With DFT (PBEsol), we obtain for Ba1 O6 Sr1 Ti2 (No. 225) (remark: doubtful: the cell and its end members may not have kept one structure) a formation energy referenced to the I4/mcm phases of SrTiO₃ and BaTiO₃ of 8.127 meV per atom.